Simulation summary

r²SCAN gives Cs2RbCrH6 [No. 225] an avg. spin mag. moment per Cr (own + induced) of 3 μ_B.
r²SCAN gives LaSc2Zn [No. 71] an avg. spin mag. moment per Sc (own + induced) of 0.41 μ_B.
r2SCAN+U gives KMnPaO5 [No. 15] an avg. spin mag. moment per Mn (own + induced) of 3 μ_B.
r²SCAN gives CuMg9O10 [No. 12] an avg. spin mag. moment per Cu (own + induced) of 1 μ_B.
r2SCAN+U gives KCrF3 [P4/mmm] an avg. spin mag. moment per Cr (own + induced) of 4 μ_B.
r²SCAN predicts that AgBiPdF6 [No. 102] has an avg. spin mag. moment per Pd (own + induced) of 2 μ_B.
r2SCAN+rVV10 gives Tl2OsBr2Cl4 [No. 12] an avg. spin mag. moment per Os (own + induced) of 2 μ_B.
r2SCAN+U gives NiAu2F8 [No. 14] an avg. spin mag. moment per Ni (own + induced) of 2 μ_B.
r²SCAN gives Mo4Mn3 [No. 191] an avg. spin mag. moment per Mn (own + induced) of 2.3 μ_B.
r²SCAN predicts that Hf6MnSi2 [No. 189] has an avg. spin mag. moment per Mn (own + induced) of 2.48 μ_B.
r²SCAN predicts that Co2ZnGa5 [P42/m] has an avg. spin mag. moment per Co (own + induced) of 0.44 μ_B.
r2SCAN+U predicts that LiEuGe2 [No. 62] has an avg. spin mag. moment per Eu (own + induced) of 7.12 μ_B.